Simulation summary

| compound | symmetry | case | method | remark | result | lab value |
|---|---|---|---|---|---|---|
| CrMn6O7 | P-4m2 | - | r2SCAN+U | - | K0 121 GPa | - |
| Sr3Mo2O7 | C2/c | - | r2SCAN+U | - | magnetic moment 0.00 Bohr magnetons per atom | - |
| AlCuLa2O6 | P21/c | - | r2SCAN+U | - | volume per atom 11.7 Å³ per atom | - |
| Zr3Cu5 | Cmce | no spin | DFT (r2SCAN) | - | computed VBM–CBM gap 0.00 eV | - |
| HfTiSbTe6 | P-1 | no spin | r2SCAN+rVV10 | - | E_f -0.60 eV/atom | - |
| massicot (PbO) | - | light: 450, lifetime: 1, gap: G0W0, bands: semilocal | G0W0 from r2SCAN, with r2SCAN's spin-orbit correction | - | computed cell absorber Eg 3.08 eV | band gap = 2.8 eV (massicot (β), approximate value) |
| Cd3Cs2S6 | C2/c | - | hybrid DFT (HSE06) | - | computed VBM–CBM gap 2.84 eV | - |
| Hf3P4 | P4/nmm | - | r2SCAN+rVV10 | - | mass density 8.84 g cm⁻³; energy above the lowest-energy combination of other phases 61 meV atom⁻¹; cohesive energy 6.11 eV/atom; density of states at the Fermi level 0.24 per eV per atom | - |
| AgCoAs | Pm | - | r2SCAN+rVV10 | - | volume per atom 14.6 Å³ per atom | - |
| SnMnCuLiO4 | I-4 | - | r2SCAN+U | - | volume per atom 12.8 Å³ per atom | - |
| Co2NiGa3 | P-3m1 | - | DFT (r2SCAN) | - | shear modulus 80 GPa; modulus of elasticity in tension 209 GPa | - |
| RuScAg2O5 | Cm | - | DFT (r2SCAN) | - | E_f -1.54 eV/atom | - |
| KP3I4 | P-1 | - | r2SCAN+rVV10 | - | mass density 3.72 g cm⁻³; energy above the lowest-energy combination of other phases 48 meV atom⁻¹; cohesive energy 2.58 eV/atom | - |
| Mn6WNb | Cm | - | DFT (r2SCAN) | the magnetic order is undecided | largest site-resolved magnetic moment 3.76 μ_B; magnetization 0.06 T; Fermi-level spin polarization magnitude 11 % | - |
| In2SbTe5 | P1 | - | r2SCAN+rVV10 | the magnetic order is undecided | largest site-resolved magnetic moment 0.24 μ_B; magnetization 0.01 T; Fermi-level spin polarization magnitude 5 %; ferromagnetic stabilization energy relative to the lowest competing magnetic order 0.0 meV per magnetic atom | - |
| ZnPdNa | P4/nmm | - | DFT (r2SCAN) | - | E_f -0.37 eV/atom | - |